Calculated properties

We ran G0W0@ωB97X-D3(BJ)//ωB97X-D3(BJ) on gaseous GeH3(NEt2) (name: (diethylamino)germane) and found that its ionisation energy of occupied level 13, counted from the highest, degenerate levels grouped is 19.8 eV.
We ran G0W0@ωB97X-D3(BJ)//ωB97X-D3(BJ) on gaseous MoO2Cl(NEt2) (name: chloro(diethylamido)dioxomolybdenum) (remark: not checked against measurements) and found that its ionisation energy of occupied level 13, counted from the highest, degenerate levels grouped is 14.5 eV, its ionisation energy of occupied level 14, counted from the highest, degenerate levels grouped is 15.0 eV, its ionisation energy of occupied level 15, counted from the highest, degenerate levels grouped is 15.0 eV, its ionisation energy of occupied level 16, counted from the highest, degenerate levels grouped is 15.5 eV, its ionisation energy of occupied level 17, counted from the highest, degenerate levels grouped is 16.9 eV and its ionisation energy of occupied level 18, counted from the highest, degenerate levels grouped is 17.4 eV.
When gaseous SnMeI2 (name: diiodo(methyl)tin) is calculated with G0W0@ωB97X-D3(BJ)//ωB97X-D3(BJ) (remark: not checked against measurements), the ionisation energy of occupied level 13, counted from the highest, degenerate levels grouped is 15.5 eV, the ionisation energy of occupied level 14, counted from the highest, degenerate levels grouped is 20.8 eV, the ionisation energy of occupied level 15, counted from the highest, degenerate levels grouped is 21.4 eV and the ionisation energy of occupied level 16, counted from the highest, degenerate levels grouped is 22.6 eV.
When gaseous MnBr(CO)5 (name: bromopentacarbonylmanganese) is calculated with G0W0@ωB97X-D3(BJ)//ωB97X-D3(BJ) (remark: not checked against measurements), the ionisation energy of occupied level 13, counted from the highest, degenerate levels grouped is 22.6 eV and the ionisation energy of occupied level 14, counted from the highest, degenerate levels grouped is 35.7 eV.